First-principles data

Cd recoil in InAs under −2.5% strain by PBEsol => relaxation volume of the pair -21.3 Å³